Calculated properties

r2SCAN+rVV10//rev-vdW-DF2 gives the reaction HCOOH* → COOH* + H* on Rh(111) precovered with 1.9 (Cp) per nm² (1.57 nm² cell) (remark: the same calculation in rev-vdW-DF2 missed its lab check on clean surfaces' barriers; any barrier to entering the layer is left out; the slab's lower magnetic state isn't used) an energy of the transition state relative to the gas-phase reactant of -0.50 eV.

r2SCAN+rVV10//rev-vdW-DF2 gives bond cleavage in NH3* yielding NH2* and H* on the (211) facet of Ir after preadsorption of 1.6 C5H4Et per nm² (supercell area of 1.82 nm²) (remark: the same calculation in rev-vdW-DF2 missed its lab check on clean surfaces' barriers; any barrier to entering the layer is left out) an energy of the transition state relative to the gas-phase reactant of -0.34 eV.

rev-vdW-DF2 predicts that the reaction CH3OH* → CH2OH* + H* on Mo(321) precovered with 2.7 CH2CHCH2 per nm² (1.11 nm² cell) (remark: this method missed its lab check on clean surfaces' barriers; the layer rearranges into a higher form than its reference, and a lower one may exist; any barrier to entering the layer is left out) has an energy of the transition state relative to the gas-phase reactant of -0.05 eV.

optB88-vdW//rev-vdW-DF2 predicts that the reaction NH3* → NH2* + H* on Ru(0001) precovered with 1.3 cod per nm² (1.59 nm² cell, cod: 1,5-cyclooctadiene) (remark: the same calculation in rev-vdW-DF2 missed its lab check on clean surfaces' barriers; any barrier to entering the layer is left out) has an energy of the transition state relative to the gas-phase reactant of 0.36 eV.